LiOsMoO6 (space group P-42_1m, No. 113) / r²SCAN / D_calc 6.64 g/cc / cohesive energy E_c 5.38 eV atom⁻¹